Computed values

Ba3TaTi2O9 [P-3m1], neutral Ba vacancy (site 1 of 2), 30-atom cell, from the pure elements / MACE-MPA-0 (machine-learned potential) / formation energy: 3.62 eV
(110)-oriented chalcopyrite CdGeAs$_2$ surface [I$\bar{4}$2d, no. 122], 12.6 Å thin film / HSEsol / electron affinity: 4.23 eV
AlTi$_3$C [Pm$\bar{3}$m, no. 221], Pb substitutional on Al (PbAl), 14.3% Pb-doped / PBEsol / density of states within about 0.4 eV of the Fermi level: 0.709 states/eV per atom
(001)-oriented NbTa$_2$Ge$_6$ surface [C222, no. 21], 13.6 Å thin film / PBE / mean distance to the nearest neighbour: 2.621 Å / distance between the film's outermost nuclei: 11.81 Å / shortest distance between two atoms: 2.573 Å
VSe$_2$, Br substitutional on Se (Br$_{\mathrm{Se}}$) in a sheet, 7.14% Br-doped / PBE / density of states within about 0.4 eV of the Fermi level: 0.559 states/eV per atom / spin polarisation near the Fermi level: 2.59 % / net spin moment of the cell: 3.591 μB
ZnHgCd$_3$Se$_5$ [P1, no. 1], Bi substitutional on Se (BiSe) (site 4 of 6), 1 of 20 replaced / LDA (remark: doubtful) / net spin moment of the cell: 0.030 μB / largest spin moment on one atom: 0.010 μB
(0001)-oriented Ag surface [R$\bar{3}$m, no. 166], 21.3 Å thin film / r2SCAN / mean distance to the nearest neighbour: 2.887 Å / distance between the film's outermost nuclei: 19.10 Å / shortest distance between two atoms: 2.887 Å
(001)-oriented body-centered cubic Au surface, 8.3 Å thin film / r2SCAN (remark: doubtful: it includes the strain energy of another functional's geometry) / surface energy: 1.23 J/m²; vs experiment: Au (Fm-3m): mean surface energy = 1.41 J/m² (near melting point)